Calculated properties

[Boltzmann equation in r²SCAN+U] Ti2MnGeO6 (#146): relative contribution of phonon coherences to the lattice thermal conductivity at 300 K (BTE, r2SCAN+U) = 41.98 %, mean relative phonon linewidth at 300 K (BTE, r2SCAN+U) = 7.75 %
[Boltzmann equation in r²SCAN+U] magnesium rhodium titanium oxide MgRh2TiO6 (#7): relative contribution of phonon coherences to the lattice thermal conductivity at 300 K (BTE, r2SCAN+U) = 3.35 %, ratio of κph along the most conductive direction to that along the least conductive (300 K, Boltzmann equation, r²SCAN+U) = 1.24, lattice thermal conductivity along the least conductive direction at 300 K (BTE, r2SCAN+U) = 10.58 W/mK, mean relative phonon linewidth at 300 K (BTE, r2SCAN+U) = 1.15 %, Tr(κph)/3 at 300 K from the phonon Boltzmann equation at the r2SCAN+U level = 11.95 W/mK
[Boltzmann equation in r²SCAN+U] V3Si2O8 (#7): relative contribution of phonon coherences to the lattice thermal conductivity at 300 K (BTE, r2SCAN+U) = 3.23 %, mean fractional phonon linewidth ⟨Γ/ω⟩ at T = 300 K from r²SCAN+U = 1.0 %
[Boltzmann equation in r²SCAN+U] platinum titanium oxide Pt2TiO6 (#58): relative contribution of phonon coherences to the lattice thermal conductivity at 300 K (BTE, r2SCAN+U) = 2.19 %, ratio of κph along the most conductive direction to that along the least conductive (300 K, Boltzmann equation, r²SCAN+U) = 2.94, lattice thermal conductivity along the least conductive direction at 300 K (BTE, r2SCAN+U) = 14.06 W/mK, mean relative phonon linewidth at 300 K (BTE, r2SCAN+U) = 1.64 %, Tr(κph)/3 at 300 K from the phonon Boltzmann equation at the r2SCAN+U level = 24.28 W/mK
[Boltzmann equation in r²SCAN+U] lutetium copper tantalum oxide LuCu6Ta7O22 (#5): relative contribution of phonon coherences to the lattice thermal conductivity at 300 K (BTE, r2SCAN+U) = 30.21 %, ratio of κph along the most conductive direction to that along the least conductive (300 K, Boltzmann equation, r²SCAN+U) = 1.41, lattice thermal conductivity along the least conductive direction at 300 K (BTE, r2SCAN+U) = 1.92 W/mK, mean fractional phonon linewidth ⟨Γ/ω⟩ at T = 300 K from r²SCAN+U = 3.1 %, r2SCAN+U direction-averaged lattice thermal conductivity κL at 300 K = 2.21 W/mK
[Boltzmann equation in r²SCAN+U] Cu2MgO4 (I41/amd): relative contribution of phonon coherences to the lattice thermal conductivity at 300 K (BTE, r2SCAN+U) = 2.97 %, ratio of κph along the most conductive direction to that along the least conductive (300 K, Boltzmann equation, r²SCAN+U) = 5.69, lattice thermal conductivity along the least conductive direction at 300 K (BTE, r2SCAN+U) = 6.01 W/mK, mean relative phonon linewidth at 300 K (BTE, r2SCAN+U) = 0.97 %, Tr(κph)/3 at 300 K from the phonon Boltzmann equation at the r2SCAN+U level = 24.82 W/mK
[Boltzmann equation in r²SCAN+U] calcium copper oxide CaCu3O4 (#223): relative contribution of phonon coherences to the lattice thermal conductivity at 300 K (BTE, r2SCAN+U) = 4.00 %, mean relative phonon linewidth at 300 K (BTE, r2SCAN+U) = 1.10 %
[Boltzmann equation in r²SCAN+U] copper(II) aluminate (CuAl2O4) (#141): relative contribution of phonon coherences to the lattice thermal conductivity at 300 K (BTE, r2SCAN+U) = 12.63 %, mean relative phonon linewidth at 300 K (BTE, r2SCAN+U) = 2.58 %
[Boltzmann equation in r²SCAN+U] beta-FeB4O7: relative contribution of phonon coherences to the lattice thermal conductivity at 300 K (BTE, r2SCAN+U) = 5.64 %, mean relative phonon linewidth at 300 K (BTE, r2SCAN+U) = 1.10 %
[Boltzmann equation in r²SCAN+U+rVV10] vanadium(IV) fluoride (VF4) (#53): relative contribution of phonon coherences to the lattice thermal conductivity at 300 K (BTE, r2SCAN+U) = 10.15 %, average phonon linewidth-to-frequency ratio at 300 K from r2SCAN+U+vdW = 4.1 %
[Boltzmann equation in r²SCAN+U] CaMnO3 (Pnma): relative contribution of phonon coherences to the lattice thermal conductivity at 300 K (BTE, r2SCAN+U) = 8.00 %, mean relative phonon linewidth at 300 K (BTE, r2SCAN+U) = 1.60 %
[Boltzmann equation in r²SCAN+U] sodium iron platinum oxide NaFePtO4 (#14): relative contribution of phonon coherences to the lattice thermal conductivity at 300 K (BTE, r2SCAN+U) = 6.07 %, mean fractional phonon linewidth ⟨Γ/ω⟩ at T = 300 K from r²SCAN+U = 1.3 %
[Boltzmann equation in r²SCAN+U] manganese aluminum oxide (MnAl2O4) (#91): relative contribution of phonon coherences to the lattice thermal conductivity at 300 K (BTE, r2SCAN+U) = 4.35 %, mean relative phonon linewidth at 300 K (BTE, r2SCAN+U) = 1.12 %
[Boltzmann equation in r²SCAN+U] CuBe2CoO4 (R3m): relative contribution of phonon coherences to the lattice thermal conductivity at 300 K (BTE, r2SCAN+U) = 0.14 %, ratio of κph along the most conductive direction to that along the least conductive (300 K, Boltzmann equation, r²SCAN+U) = 2.30, lattice thermal conductivity along the least conductive direction at 300 K (BTE, r2SCAN+U) = 54.69 W/mK, mean relative phonon linewidth at 300 K (BTE, r2SCAN+U) = 1.22 %, r2SCAN+U direction-averaged lattice thermal conductivity κL at 300 K = 102.2 W/mK
[Boltzmann equation in r²SCAN+U] hafnium vanadium oxide HfV2O6 (#12): relative contribution of phonon coherences to the lattice thermal conductivity at 300 K (BTE, r2SCAN+U) = 4.88 %, mean relative phonon linewidth at 300 K (BTE, r2SCAN+U) = 2.28 %
[Boltzmann equation in r²SCAN+U] double perovskite WFeCa2O6: relative contribution of phonon coherences to the lattice thermal conductivity at 300 K (BTE, r2SCAN+U) = 12.76 %, mean relative phonon linewidth at 300 K (BTE, r2SCAN+U) = 2.50 %
[Boltzmann equation in r²SCAN+U] VMgSiO4 (#91): relative contribution of phonon coherences to the lattice thermal conductivity at 300 K (BTE, r2SCAN+U) = 3.00 %, mean relative phonon linewidth at 300 K (BTE, r2SCAN+U) = 0.80 %
[Boltzmann equation in r²SCAN+U] potassium cobalt manganese oxide KCoMn2O6 (#12): relative contribution of phonon coherences to the lattice thermal conductivity at 300 K (BTE, r2SCAN+U) = 1.36 %, mean fractional phonon linewidth ⟨Γ/ω⟩ at T = 300 K from r²SCAN+U = 0.8 %
[Boltzmann equation in r²SCAN+U] copper scandium oxide Cu2ScO4 (#15): relative contribution of phonon coherences to the lattice thermal conductivity at 300 K (BTE, r2SCAN+U) = 2.90 %, mean relative phonon linewidth at 300 K (BTE, r2SCAN+U) = 1.06 %
[Boltzmann equation in r²SCAN+U] NiSnB2O6 (#148): relative contribution of phonon coherences to the lattice thermal conductivity at 300 K (BTE, r2SCAN+U) = 1.26 %, mean relative phonon linewidth at 300 K (BTE, r2SCAN+U) = 0.86 %
[Boltzmann equation in r²SCAN+U] lanthanum copper oxide La12Cu6O25 (#5): relative contribution of phonon coherences to the lattice thermal conductivity at 300 K (BTE, r2SCAN+U) = 52.94 %, mean fractional phonon linewidth ⟨Γ/ω⟩ at T = 300 K from r²SCAN+U = 5.4 %
[Boltzmann equation in r²SCAN+U] CuHg3O4 (C2/c): relative contribution of phonon coherences to the lattice thermal conductivity at 300 K (BTE, r2SCAN+U) = 8.00 %, mean relative phonon linewidth at 300 K (BTE, r2SCAN+U) = 2.50 %
[Boltzmann equation in r²SCAN+U] Rh2GaFe2LiO8 (#19): relative contribution of phonon coherences to the lattice thermal conductivity at 300 K (BTE, r2SCAN+U) = 2.51 %, mean relative phonon linewidth at 300 K (BTE, r2SCAN+U) = 1.30 %
[Boltzmann equation in r²SCAN+U] titanium vanadium oxide Ti2VO4 (#43): relative contribution of phonon coherences to the lattice thermal conductivity at 300 K (BTE, r2SCAN+U) = 4.47 %, mean fractional phonon linewidth ⟨Γ/ω⟩ at T = 300 K from r²SCAN+U = 1.3 %